Compound	Symmetry	Theory	Reflectance at a wavelength of 450 nm [%]	Reflectance at a wavelength of 550 nm [%]	Reflectance at a wavelength of 633 nm [%]	Reflectance at a wavelength of 650 nm [%]
Y2Mg3Pd2	#12	DFT-r2SCAN	53	62	66	67
BaMg6Al2	P4/mmm	DFT-r2SCAN	71	70	73	72